Calculated properties

crystal; symmetry; system; method; remark; result
hafnium oxide (HfO2); Pca2_1, orthorhombic; magnesium-on-hafnium substitution, charge -1, spin 1/2, about C1 symmetry, nucleus: Mg with 6 O at 2.10 to 2.22 Å, part of the defect, 2.11 Å from the atom with the most spin; DD-PBE0 on HSE06 geometries; "this charge is never the stable one; the electron may be partly the host's own"; "CQ(²⁵Mg) 4.87 MHz; Voronoi spin population of the atom -0.004 electrons"
Ba:Hf0.5Zr0.5O2 in the antipolar Pbca phase, 3.12 cation% Ba, with compensating V_O on 1.56% of O sites; -; lattice-matched to the polar phase's (001) plane under +2% biaxial strain, own minimum-energy orientation, cation disorder from a single Zr16Hf15BaO63 SQS; r²SCAN+rVV10; -; "volume/cation 34.23 Å3; mean in-plane stress (tensile positive) 5.9 GPa"
interfacial In in the Mo(110)/N-TiN(111) coincidence interface (N-terminated TiN); -; one solute per 0.98 nm² of interface, lattice-matched at 14:13 surface cells with a 0.8° twist, mismatch strain of 0.2% and -2.7% taken up by TiN; GGA-PBEsol; "the same calculation in r2SCAN missed its lab check; an idealized interface, with no sites tried inside the TiN; the fracture surfaces are metastable"; Rice-Wang change in work of separation per solute atom, solute on the TiN fracture surface (negative if embrittling) -2.18 eV
3C-SiC; F-43m; C on Si's site next to N on C's site, in its lowest form at each charge; r²SCAN; not checked against measurements; "(0/1+) charge transition level above the VBM 1.33 eV; pressure coefficient of ε(+1/0) − EV 6 meV/GPa; pressure coefficient of the depth of the (+1/0) charge transition level below the conduction band edge -9 meV/GPa"
an O vacancy with added F near the interface of amorphous Al2O3 on β-Ga2O3(-201); -; 0.7 Å into the amorphous Al2O3 from interface 2; HSE; "one site in one model; a lower structure may be missing; not checked against measurements"; "binding energy (positive if bound) relative to a free F atom (Fermi level at the VBM of β-Ga2O3) 2.38 eV; binding energy (positive if bound) relative to a free F atom (Fermi level at mid-gap of β-Ga2O3) 4.48 eV"
Ga2O3 in the amorphous state; -; "O atom (bonded to 3 Ga; 3.63 Å from the defect) at interstitial H (charge +1; as a hydroxyl; nearest metals Ga at 2.5 Å, Ga at 2.5 Å, Ga at 2.8 Å, Ga at 2.9 Å and Ga at 3.2 Å)"; r²SCAN; "not checked against measurements; a learned potential made the glass; includes a lasting rearrangement of the glass; without the cell's charged background, about 0.2 eV higher per unit of positive charge; with the core hole its sign may differ"; "O 1s XPS binding energy shift (initial-state approximation) referenced to the mean of all O sites in the defect-free film 0.15 eV; initial-state oxygen 1s core-electron binding energy minus that of the same atom without the defect 0.18 eV"
wurtzite GaN; P63mc; Ge on Ga's site next to Li on Ga's site, in its lowest form at each charge; r²SCAN; not checked against measurements; "(1-/0) charge transition level above the VBM 0.37 eV; pressure coefficient of ε(0/-1) − EV -6 meV/GPa; pressure coefficient of the depth of the (0/-1) charge transition level below the conduction band edge 42 meV/GPa"
MgZnO2; Pmc21; interstitial Cu, an ordered alloy; G₀W₀@r²SCAN + r²SCAN relaxation energies; "a lower state may be missing; less sure for a partly filled d or f shell; an unsure finite-size correction; the host's gap may be too narrow; not converged with the cell's size; not checked against measurements"; (1+/2+) charge transition level above the VBM 1.02 eV